DFT results

We ran the study of a molecule's splitting in DFT (r²SCAN, on a path from the gas that only a learned potential relaxed) on the (100) surface of Sc2Co5B4 (space group Pbam) (remark: on (100)) and found that its Ea(H2(g) dissociative adsorption, r2SCAN) is 0 eV.
We ran r²SCAN+rVV10 on SrIn2Se2S2 (space group Fddd) and found that its formation enthalpy is -1.26 eV/atom.
We ran DFT (r2SCAN) on a (11-2)-oriented Ni7Ir3 surface (space group C2/m) (remark: on (11−2), O next to Ni, H to Ir) and found that its kinetic barrier to dissociation of surface-bound H2O with the r2SCAN meta-GGA is 0.76 eV, its Ea(H2O(g) dissociative adsorption, r2SCAN) is 0.25 eV and its ETS for H2O dissociation in r2SCAN is 0.248 eV.
We ran QSGW with the vertex on Ag2Al2TeS3 (space group C2) and found that its QP energy gap at the vertex-corrected QSGW level is 3.15 eV and its minimum direct band gap from QSGW with vertex corrections is 3.21 eV.
We ran DFT (r2SCAN) on a neutral O vacancy in BaPr2PdO5 (space group P4/mbm) (remark: 4f moments left out) and found that its change in net magnetic moment per vacancy is 0.00 Bohr magnetons.
We ran DFT (r2SCAN) on Tl2Cu2SnTe4 (space group Ibam) and found that its volume is 30.7 Å³ per atom.
When AgZnGaS3 (space group Cm) is calculated with hybrid DFT (HSE06), the formation enthalpy is -0.73 eV/atom.
We ran DFT (r2SCAN) on Nb15SiB16 (space group Cmm2) and found that its bulk elastic modulus is 263 GPa.
We ran hybrid DFT (HSE06) on La2OSe2 (space group P21/c) and found that its formation enthalpy is -2.78 eV/atom.
When Ag6SnO4(SO4) (space group I41/amd) is calculated with DFT (r2SCAN), the bulk elastic modulus is 69 GPa.
When SrCuGa (space group P213) is calculated with r²SCAN+rVV10, the formation enthalpy is -0.33 eV/atom.
When Ag7CoCr8Zr8S32 (space group Fmm2) is calculated with hybrid DFT (HSE06), the calculated energy gap is 0.67 eV.